crystal & system & theory & remark & defect-induced initial-state Al 2p CLS of a single atom at 2.8 Å from the centre of the defect [eV] & defect-induced initial-state O 1s CLS of a single atom at 2.8 Å from the centre of the defect [eV] & defect-induced O 1s XPS binding energy shift in the initial-state approximation for the one atom of the lower-valued of 2 types located 2.9 Å from the center of the defect [eV] & initial-state O 1s core-electron binding energy shift (ΔCEBE) induced by the defect on one atom lying 2.9 Å from its centre, the higher in value of 2 classes at that radius [eV] & defect-induced initial-state Al 2p CLS of a single atom at 3.0 Å from the centre of the defect [eV] & defect-induced initial-state O 1s CLS of a single atom at 3.0 Å from the centre of the defect [eV] \\
\hline
Al$_{2}$O$_{3}$ film on the GaN(0001) substrate & O vacancy (charge 0; 3.6 Å into the amorphous Al2O3 from the interface at the Ga face (0001) of GaN; nearest its centre are Al at 1.7 Å, Al at 1.7 Å and O at 2.2 Å) in a stack & PBEsol on HSE06 geometries & atoms' shifts narrowly missed their lab check; one small model of the interface; the glass has partly ordered & -0.04 & -0.08 & -0.25 & -0.14 & -0.09 & 0.14 \\